Calculated properties

[r2SCAN] lanthanum manganese rhodium phosphide La₂MnRh₃P₄ (space group P4̄m2, #115): enthalpy of formation = -1.19 eV/atom
[r2SCAN] cesium plutonium oxide Cs₂Pu₃O₆ (space group C2/m, #12): density of states at the Fermi level with spin-orbit coupling = 0.56 per eV per atom
[r2SCAN+rVV10 shifted to the HSE06 gap] barium calcium sulfide Ba₄CaS₅ (space group R3̄m, #166): n_∞ = 2.12, high-frequency dielectric constant = 4.48, optical constant n at 589 nm = 2.21, long-wavelength Δn = 0.006, Δn at 589 nm = 0.009, Abbe number = 15
[r2SCAN+U] Sr2NiWO6 (space group I4/m): net magnetic moment μ = 0.00 μ_B/atom
[r2SCAN] Ca₂(O₂)Cl₃ (space group C2/m, #12): principal component of the electric field gradient at the calcium site = 2.87 ×10²¹ V/m², calcium electric field gradient (EFG) asymmetry parameter = 0.50, abs(C_Q) for Ca = 2.83 MHz, highest ν_NQR(Ca) = 0.591 MHz, principal component of the electric field gradient at the oxygen site = 22.0 ×10²¹ V/m², oxygen electric field gradient (EFG) asymmetry parameter = 0.99
[r2SCAN shifted to the HSE06 gap] Tl3CuF6 (space group R-3m): computed excess of the optical onset over the energy gap = 0.00 eV, photon energy at which the direct absorption coefficient reaches 10 μm⁻¹ = 1.83 eV, absorption coefficient at 589 nm from direct transitions = 42 per μm, η_max of an ideal 0.5 μm thick solar cell (direct transitions only) = 28.1 %
[r2SCAN] CrMnFe₁₄ intermetallic (space group Cmmm, #65): enthalpy of formation = 0.04 eV/atom
[r2SCAN] Mg₂RhAg intermetallic (space group P4/mmm, #123): n(Rh 4d) per atom summed over filled states = 8.9, DOS-weighted average of E − E_F over occupied Rh 4d states = -2.05 eV, n(Ag 4d) per atom summed over filled states = 9.9, DOS-weighted average of E − E_F over occupied Ag 4d states = -5.39 eV
[r2SCAN] Zr₄InGeC₂ (space group P6̄m2, #187): elastic constant C11 = 264 GPa, elastic constant C12 = 77.1 GPa, elastic constant C13 = 77.4 GPa, elastic constant C33 = 249 GPa, elastic constant C44 = 90.1 GPa
[r2SCAN+U] magnesium nickel oxide Mg₃NiO₄ (space group Cmmm, #65): mean Bader atomic volume of magnesium = 4.4 Å³, mean Bader atomic volume of nickel = 8.7 Å³, mean Bader atomic volume of oxygen = 13.0 Å³
[r2SCAN] Ba₂LaRh intermetallic (space group P4/nmm, #129): bulk modulus B_0 = 18 GPa
[r2SCAN] FeNi8 (space group I4/mmm): Fe local moment = 3.11 Bohr magnetons